{"compound": "amorphous In₂O₃", "system": "O atom (bonded to 4 In; 3.82 Å from the defect) at interstitial H (charge +1; as a hydroxyl; nearest metals In at 2.9 Å, In at 2.9 Å, In at 2.9 Å, In at 3.1 Å and In at 3.1 Å)", "method": "HSE06 on r2SCAN geometries", "remark": "such values missed their lab check; a learned potential made the glass", "quadrupole coupling C_Q of ¹⁷O [MHz]": -2.35}
{"compound": "CoSi2", "space_group": "Fm-3m", "system": "Cu migration by the vacancy mechanism, on Co's site, paired with a vacancy of Co, rich limits set by the pure elements or spontaneous vacancies, ignoring other compounds", "method": "optB86b-vdW on r2SCAN geometries", "remark": "the same calculation in r2SCAN missed its lab check; an upper bound; diffusion in real samples may be far faster", "activation energy of diffusion with equilibrium vacancies (Co-rich) [eV]": 4.65, "activation energy of diffusion with equilibrium vacancies (Si-rich) [eV]": 3.31}
{"compound": "CH2 adsorbed on hydroxylated monoclinic ZrO2(-111), with 4.5 bridging OH per nm²", "system": "coverage 0.75 per nm², intact", "method": "r2SCAN+rVV10", "shortest bond from adsorbate C to surface Zr [Å]": 2.34, "shortest bond from adsorbate C to surface O [Å]": 1.52, "largest change in C-H bond length on adsorption [Å]": 0.016}
{"compound": "F on O's site in amorphous In-Ga-Zn oxide (In:Ga:Zn = 1:4:1)", "system": "at an O site originally bonded to Ga at 1.81 Å, Ga at 1.93 Å, Ga at 1.94 Å, Fermi level at the conduction band minimum, against ½F2 and ½O2", "method": "HISS", "remark": "a learned potential made the glass; not checked against measurements; one site in one model; the ion has left its site, so it's more like an interstitial near a neutral vacancy", "formation energy (charge -1) [eV]": 0.38}
{"compound": "one Pt atom on free-standing graphene with a trivacancy", "method": "RPBE on r2SCAN+rVV10 geometries", "remark": "the same calculation in r2SCAN+rVV10 missed its lab check", "binding energy (at its deepest site, against the free atom, positive if bound) [eV]": 7.09, "energy relative to an adatom on the pristine sheet (at its deepest site) [eV]": -6.00}
{"compound": "gas-phase reaction PbI3 → PbI2 + I", "method": "a collision-limit estimate on PBE0-D3(BJ)", "remark": "not checked against measurements", "log10 of an upper bound on the high-pressure rate constant in s⁻¹ (200 °C)": 8.4, "log10 of an upper bound on the high-pressure rate constant in s⁻¹ (300 °C)": 9.8, "log10 of an upper bound on the high-pressure rate constant in s⁻¹ (400 °C)": 10.7}
{"compound": "an isolated pair of neutral P and Cd atoms", "system": "lowest electronic state found, spin-unrestricted", "method": "scalar-relativistic ωB97M-V", "remark": "unlike r2SCAN's", "net number of unpaired spins (2.2 Å apart)": 1}
{"compound": "gas-phase dissociative electron attachment e⁻ + GaMe(Me-amd) → GaMe + Me-amd⁻", "system": "Me-amd: N,N'-dimethylacetamidinato", "method": "PBE0-D3(BJ)//ωB97X-D3(BJ)", "remark": "not checked against measurements", "thermochemical threshold energy at 0 K [eV]": 0.71}
{"compound": "diamond-cubic Ge", "system": "complex formed by a substitutional Si dopant and a F interstitial, expt. lattice, Q = +1", "method": "DFT-r2SCAN", "Bader charge of Ge (mean over 2 atoms 2.6 Å from the defect's centre) [e]": -0.09, "Bader charge of Ge (one atom 2.7 Å from the defect's centre) [e]": -0.10, "Bader charge of Ge (one atom 2.8 Å from the defect's centre) [e]": 0.34, "Bader charge of Ge (mean over 3 atoms 3.9 Å from the defect's centre) [e]": -0.01, "Bader charge of Ge (mean over 4 atoms 4.0 Å from the defect's centre) [e]": 0.01, "Bader charge of Ge (mean over 3 atoms 4.4 Å from the defect's centre) [e]": 0.00}
{"compound": "the gas-phase addition RuOF4 + CH3OH → Ru(CH3O)(OH)F4", "method": "ωB97M-V//ωB97X-D3(BJ)", "remark": "not checked against measurements; spin-contaminated", "activation enthalpy at 298 K (from separated reactants, singlet path) [kJ/mol]": 136.8}
{"compound": "Ar–Ag pair (neutral atoms, isolated)", "system": "lowest state found, V(r)/(Z_1Z_2e²/4πε_0r)", "method": "scalar-relativistic r2SCAN", "remark": "not checked against measurements", "screening function (0.25 Å apart)": 0.183, "screening function (0.3 Å apart)": 0.147, "screening function (0.35 Å apart)": 0.117, "screening function (0.4 Å apart)": 0.0934, "screening function (0.45 Å apart)": 0.0758, "screening function (0.5 Å apart)": 0.0624}
{"compound": "wurtzite ZnO", "space_group": "P6₃mc, No. 186", "system": "complex formed by substitutional Cu on the Zn site and a Zn-site vacancy, charge 0, spin 3/2, about C1 symmetry, nucleus: Cu with 4 O at 1.82 to 1.94 Å, part of the defect and with the most spin", "method": "PBEsol on HSE06 geometries", "remark": "transition-metal guests' couplings missed their lab check; another electronic state than HSE06's; sensitive to the k-mesh; rough, as it's sensitive to the k-mesh; the orbital term is left out, and may be large", "axial ⁶³Cu hyperfine coupling b (A∥ = a + 2b) [MHz]": 31.3}
{"compound": "the reaction O2* → 2 O* on Si-terminated hexagonal MoSi2(10-11)", "method": "harmonic transition-state theory on rev-vdW-DF2", "remark": "this method missed its lab check on barriers; it probably has a faster way to split", "log10 of the forward rate constant in s⁻¹ (200 °C)": 13.0, "log10 of the forward rate constant in s⁻¹ (300 °C)": 13.0, "log10 of the forward rate constant in s⁻¹ (400 °C)": 13.1, "log10 of the reaction probability per collision from the gas (300 °C)": 0.0}
{"compound": "Si2N2O", "space_group": "Cmc21", "system": "O on N's site next to a vacancy of Si, charge -1, atom: Si with 2 O at 1.62 Å and 2 N at 1.71 to 1.73 Å, 1.6 Å from the defect", "method": "HSE06 ΔSCF on r2SCAN geometries", "remark": "such values missed their lab check; the frozen core may make Si's shifts 10 to 20% too large", "core-level Si 2p binding-energy shift (relative to the perfect crystal) [eV]": -0.21}
{"compound": "amorphous SiO₂ with 4.1×10¹⁴ OH/cm²", "system": "reaction O-H* + MoO2Cl2 → O-MoO2Cl* + HCl at a full inhibitor layer of butanoic acid (bound by nPrCOOH + OH* → C4H7O2* + H2O; 3.4 per nm²), 1.45 nm² surface unit cell", "method": "HSE06-D3(BJ)//r2SCAN+rVV10", "remark": "not checked against measurements; an unconfirmed saddle; one patch of a glass that a learned potential made; the slab has a lower form", "transition-state energy (relative to the separated reactants) [eV]": 0.87, "activation barrier (from the adsorbed state) [eV]": 1.73}
{"compound": "face-centred cubic Rh(001) / Cl / face-centred cubic Rh(001) stack with Cl at 6.9 × 10¹⁴ cm⁻²", "system": "lower layer first, close-packed rows parallel", "method": "DFT-r2SCAN", "remark": "this method missed its lab check; an idealized interface; the parted faces rebuild; it has moments that may be an artifact", "work of separation (at the weakest cut) [J/m²]": 1.45}
{"compound": "Y-doped tetragonal (P42/nmc) ZrO₂ with Y on 6.25% of cation sites and compensating vacancies on 1.56% of O sites", "system": "ε_xx = ε_yy = +1% referred to the polar phase's (001) plane, this phase's own lowest-energy orientation, one SQS realization, Zr₃₀Y₂O₆₃", "method": "r2SCAN+rVV10", "remark": "not checked against measurements", "mean optical permittivity": 4.97}
{"compound": "oxygen vacancy (V_O) in amorphous indium gallium zinc oxide with In:Ga:Zn = 5:1:6", "system": "N = 162 atoms, sample 3, E_F − E_CBM = 0, with respect to ½O₂", "method": "DFT-r2SCAN", "remark": "a learned potential made the glass; not checked against measurements; the neutral vacancy may ionise in a larger cell", "formation energy at the most stable site (charge 0) [eV]": 2.53}
{"compound": "Si(100)-2×1:H, with a single H on every dimer atom", "system": "reaction Si-H* + Si2H6 → Si-SiH3* + SiH4, 1.18 nm² surface unit cell", "method": "HSE06-D3(BJ)//r2SCAN+rVV10", "remark": "r2SCAN+rVV10 missed its lab check on barriers", "activation barrier (from the adsorbed state) [eV]": 2.24, "transition-state energy (relative to the separated reactants) [eV]": 1.70}
{"compound": "NO adsorbed on a free monolayer of h-BN", "system": "coverage 0.74 per nm², intact", "method": "RPBE-D3//r2SCAN+rVV10", "remark": "not checked against measurements", "adsorption energy (negative if bound) [eV]": -0.13}
{"compound": "free-standing wz-GaN(0001) (bulk space group P6_3mc, thickness of 6 cation layers)", "system": "2 by 2 cell, the positive face taking up 3 Cl⁻ and the negative face the same number of H⁺ for every 35 Å²", "method": "one-shot HSE06 on r2SCAN+rVV10 orbitals and geometries", "remark": "not checked against measurements; sensitive to the arrangement of H; the k-mesh can miss a band edge", "electron affinity (from the bulk band edge, polarization's positive face) [eV]": 5.36, "electron affinity (from the bulk band edge, polarization's negative face) [eV]": 1.66}
{"compound": "α-In₂Se₃ bilayer whose upper layer (4-fold side up) shifts laterally from BaCcB to CbAaC over an AbBcA lower layer (4-fold side down)", "system": "ε_biaxial = -2%, registry given bottom first, anions in caps", "method": "DFT (LDA)", "remark": "not checked against measurements; a layer's own planes slip at some shifts, so it may keep its form only by symmetry", "energy of a shear domain wall (Frenkel-Kontorova model) [eV/nm]": 0.718, "energy of a tensile domain wall (Frenkel-Kontorova model) [eV/nm]": 1.332, "width of a tensile domain wall (Frenkel-Kontorova model) [nm]": 6.28}
{"compound": "gaseous AlC12H27S3, the monomer of Al2(StBu)6", "system": "from the crystal with space group P-1, 1 formula unit per primitive cell, an ordered model of a disordered crystal", "method": "rev-vdW-DF2", "dipole moment [D]": 0.02}
{"compound": "amorphous InGaZnO4", "system": "O atom (neighbours Ga at 1.97 Å (which has 5 O), Zn at 2.11 Å (5 O), In at 2.16 Å (5 O), In at 2.33 Å (4 O); 3.54 Å from the defect) at an O vacancy (charge 0; the missing O was bonded to 2 In, 1 Ga and 1 Zn; nearest metals In at 1.9 Å, Zn at 2.0 Å, Ga at 2.0 Å, In at 2.1 Å and Zn at 3.3 Å), 1 eV broadening, energy scale calibrated to ZnO's measured peak", "method": "LAK with a full core hole on r2SCAN geometries", "remark": "such values missed their lab check; a learned potential made the glass", "onset of the O K-edge absorption (where the cross-section reaches 0.25 Mb) [eV]": 531.91, "centroid of the O K-edge absorption (over 528 to 548 eV) [eV]": 538.39, "peak energy of the O K-edge absorption (1st of 3 peaks) [eV]": 534.1, "peak energy of the O K-edge absorption (2nd of 3 peaks) [eV]": 542.1, "peak energy of the O K-edge absorption (3rd of 3 peaks) [eV]": 545.3}